{"compound": "Ba2NI", "space_group": "R-3m", "method": "SG4", "elastic Debye temperature [K]": 187.6}
{"compound": "Bi2O4Sr", "space_group": "C2/m, #12", "system": "ε_biax = +1.5% in the (100) plane, all other strains zero", "method": "rVV10", "lowest optical phonon at the zone centre (negative if imaginary) [cm⁻¹]": 36.18}
{"compound": "Rh2PtIn", "space_group": "I4/mmm", "method": "GGA-PBEsol", "density of states within about 0.2 eV of the Fermi level [states/eV per atom]": 1.301, "mean Fermi velocity [10⁵ m/s]": 2.156, "shear modulus (Hill average) [GPa]": 82.13, "Young's modulus (Hill average) [GPa]": 219.5, "elastic constant C11 [GPa]": 304.0, "elastic constant C12 [GPa]": 174.5}
{"compound": "AlAs2Ga2P", "space_group": "I-4m2, #119", "system": "under biaxial strain of +1.6% in the (001) plane", "method": "PET-OMAD-S (machine-learned potential)", "energy relative to the unstrained cell [meV/atom]": 3.460, "mean in-plane stress, positive in tension [GPa]": 1.566}
{"compound": "ordered MgS0.8Te0.2", "space_group": "I-4m2, #119", "system": "under biaxial strain of +2.25% in the (001) plane", "method": "HSE", "strain normal to the (001) plane [%]": -3.518}
{"compound": "ordered HgSe0.8Te0.2", "space_group": "R3m, #160", "system": "uniaxial strain ∥ [0001]: -1.2%", "method": "Stillinger-Weber (force field)", "energy relative to the unstrained cell [meV/atom]": 0.727, "uniaxial stress, positive in tension [GPa]": -0.660}
{"compound": "LiO2Tl", "space_group": "P3m1, #156", "method": "DFT-LDA", "remark": "doubtful: it includes the strain energy of another functional's geometry", "formation energy [eV per atom]": -1.4}
{"compound": "F4LuS4Sc3", "space_group": "I4mm, #107", "method": "SevenNet-0+D3(BJ) (machine-learned potential)", "volume [Å³ per atom]": 14}
{"compound": "MgNScY2", "space_group": "P4/mmm, #123", "method": "vdW-DF2", "volume [Å³ per atom]": 22}
{"compound": "BiIMgS2", "space_group": "C2/m, #12", "method": "r2SCAN+D3(BJ)-ATM", "calculated band gap [eV]": 2.1}
{"compound": "Cu4Pd", "space_group": "I4/m, #87", "system": "uniaxial strain ∥ [001]: +2.25%", "method": "MACE-MPA-0 (machine-learned potential)", "lowest optical phonon at the zone centre (negative if imaginary) [cm⁻¹]": 130.3}
{"compound": "ordered ZnGe0.5Si0.5N2", "space_group": "I-4, #82", "system": "under biaxial strain of -2% in the (001) plane", "method": "PBEsol on HSE06 bands+SOC", "electron mobility at 300 K (mean over directions) [cm²/(V s)]": 679.2, "electron mobility at 300 K (in the strained plane, on average) [cm²/(V s)]": 675.4, "electron mobility at 300 K (normal to the strained plane) [cm²/(V s)]": 686.8}
{"compound": "ordered Mg0.5Zn0.5S", "space_group": "Pna21, #33", "system": "under biaxial strain of +1% in the (001) plane", "method": "r2SCAN+D4", "calculated smallest direct gap [eV]": 3.429}
{"compound": "CuZnZr2", "space_group": "P4/mmm, #123", "method": "mBEEF", "density of states within about 0.2 eV of the Fermi level [states/eV per atom]": 0.967, "mean Fermi velocity [10⁵ m/s]": 2.498}
{"compound": "InO4Rb2Tl", "space_group": "P2/m, #10", "method": "r2SCAN+D3(BJ)-ATM", "remark": "without LO-TO splitting", "highest zone-center phonon frequency [cm⁻¹]": 469}
{"compound": "AgCo7", "space_group": "P4/mmm, #123", "method": "PBEsol+DMFT", "largest lasting moment of a d shell in the paramagnet [μB]": 1.174, "largest instantaneous moment of a d shell [μB]": 1.734, "mass enhancement of the quasiparticles": 2.897}